Computed values

Calculations on hydrogen at an interstitial site ($\mathrm{H_{i}}$) in Dy$_3$S$_2$Cl$_5$ [Pnma] with the study of a defect (r2SCAN+rVV10, against HSE06's band edges) yield a defect formation energy E$_f$ (E$_F$ at midgap, most favorable chemical potentials) of 1.68 eV.
Calculations on Ag on Cd's site in CdBe4Te5 [I-4m2] with the study of a defect (r2SCAN+rVV10, against HSE06's band edges) yield a defect formation energy E$_f$ (E$_F$ at midgap, most favorable chemical potentials) of -0.53 eV and a mid-gap defect formation energy minimised over sites and allowed chemical potentials of -0.53 eV.
Calculations on Sb on S's site in AgGaTeS [Cc] with the study of a defect (r2SCAN+rVV10, against HSE06's band edges) yield a defect formation energy E$_f$ (E$_F$ at midgap, most favorable chemical potentials) of 1.01 eV.
With the study of a defect (r2SCAN+rVV10, against HSE06's band edges), we obtain for phosphorus at an interstitial site ($\mathrm{P_{i}}$) in Ag$_2$In$_2$Te$_3$Se [C2] a defect formation energy E$_f$ (E$_F$ at midgap, most favorable chemical potentials) of 1.98 eV and a midgap interstitial formation energy E$_{form}$ relative to the elemental phase of 1.96 eV.
Calculations on As on Se's site in Se2O5 [P21/c] with the study of a defect (r2SCAN+rVV10, against HSE06's band edges, with one trapped carrier's self-interaction removed) yield a defect formation energy E$_f$ (E$_F$ at midgap, most favorable chemical potentials) of -0.16 eV.
Calculations on zinc replacing gallium ($\mathrm{Zn_{Ga}}$) in CdGa$_4$As$_4$Se [R3m] with the study of a defect (r2SCAN, against HSE06's band edges) yield a defect formation energy E$_f$ (E$_F$ at midgap, most favorable chemical potentials) of 0.01 eV.
Calculations on oxygen at an interstitial site ($\mathrm{O_{i}}$) in Sb$_2$SiTe$_4$ [R$\bar{3}$m] with the study of a defect (r2SCAN+rVV10, against HSE06's band edges) yield a defect formation energy E$_f$ (E$_F$ at midgap, most favorable chemical potentials) of 2.74 eV and a midgap interstitial formation energy E$_{form}$ relative to the elemental phase of -1.82 eV.
With the study of a defect (r2SCAN+rVV10, against HSE06's band edges), we obtain for Na on Hg's site in HgBeTe2 [I-42d] a defect formation energy E$_f$ (E$_F$ at midgap, most favorable chemical potentials) of 0.16 eV.
Calculations on gold at an interstitial site ($\mathrm{Au_{i}}$) in monoclinic PdSe$_2$ with the study of a defect (r2SCAN, against HSE06's band edges) yield a defect formation energy E$_f$ (E$_F$ at midgap, most favorable chemical potentials) of 1.37 eV and a midgap interstitial formation energy E$_{form}$ relative to the elemental phase of 1.29 eV.
With the study of a defect (r2SCAN, against HSE06's band edges), we obtain for a scandium-site vacancy ($\mathrm{V_{Sc}}$) in Sc$_3$IrO$_6$ (scandium iridium oxide) [R$\bar{3}$] a defect formation energy E$_f$ (E$_F$ at midgap, most favorable chemical potentials) of -0.25 eV and a mid-gap defect formation energy minimised over sites and allowed chemical potentials of -0.25 eV.
Calculations on fluorine at an interstitial site ($\mathrm{F_{i}}$) in zinc-blende InAs with the study of a defect (r2SCAN+rVV10, against HSE06's band edges) yield a defect formation energy E$_f$ (E$_F$ at midgap, most favorable chemical potentials) of 0.98 eV and a midgap interstitial formation energy E$_{form}$ relative to the elemental phase of -2.56 eV.
Calculations on interstitial Ni in BiScO3 [C2/c] with the study of a defect (r2SCAN, against HSE06's band edges) yield a defect formation energy E$_f$ (E$_F$ at midgap, most favorable chemical potentials) of 1.24 eV and a midgap interstitial formation energy E$_{form}$ relative to the elemental phase of 1.05 eV.